At the DFT (PBEsol) level, the (10-10) surface plane of BaPt2In (space group P63/mmc) (slab thickness = 12.0 Å) shows a DOS within ~0.2 eV of EF of 0.574 states/eV per atom.
At the DFT-LDA level, the (11-20) surface plane of VMo2CrN4 (space group P-6m2) (slab thickness = 6.9 Å) shows a DOS within ~0.2 eV of EF of 0.687 states/eV per atom.
According to DFT (r2SCAN), the (001) surface of Hf4TaN4 (space group I4/m) (6.8 Å film) has a DOS within ~0.2 eV of EF of 0.413 states/eV per atom.
At the DFT (PBEsol) level, a film with its surfaces parallel to the (001) planes of Pd2AuCu2 (thickness ≈ 9 Å, indexed as {110} in the underlying tetragonal cell, Pt substituted for the outermost Pd) shows a DOS within ~0.2 eV of EF of 0.747 states/eV per atom.
At the r2SCAN+rVV10 level, the (11-20) surface plane of Sr3Ni3Ga4 (space group R3m) (slab thickness = 15.4 Å) shows a DOS within ~0.2 eV of EF of 0.572 states/eV per atom.
At the MS1 level, the (1 0 0) surface plane of Sr2In3Bi2 (space group C2/m) (slab thickness = 11.2 Å) shows a DOS within ~0.2 eV of EF of 0.451 states/eV per atom.
At the rev-vdW-DF2 level, a film with its surfaces parallel to the (001) planes of Ba3Ag2Sn2 (approximately 8 Å thick, indexed in the unit cell of the ordered structure) shows a DOS within ~0.2 eV of EF of 0.904 states/eV per atom.
At the optPBE-vdW level, the (0 0 1) surface plane of Pd2In (space group Pnma) (slab thickness = 16.5 Å) shows a DOS within ~0.2 eV of EF of 0.393 states/eV per atom.
At the hybrid DFT (HSE06) level, the (100) surface of MnCo4Ni8 (space group C2/m) (3.9 Å film) shows a DOS within ~0.2 eV of EF of 0.260 states/eV per atom, a degree of spin polarisation around EF of -7.75 % and a highest spin moment of any atom of 3.931 Bohr magnetons.
At the DFT-LDA level, the (1 1 0) surface plane of RuPdGa2 (space group Fm-3m) (slab thickness = 6.4 Å) (remark: doubtful) shows a DOS within ~0.2 eV of EF of 0.576 states/eV per atom.
At the v2-sregTM level, the (1 1 0) surface plane of VRu2Ga (space group Fm-3m) (slab thickness = 8.4 Å) shows a DOS within ~0.2 eV of EF of 0.647 states/eV per atom.
According to BLYP, the (10-11) surface plane of MoPd2 (space group R-3m) (slab thickness = 11.9 Å) has a DOS within ~0.2 eV of EF of 1.122 states/eV per atom.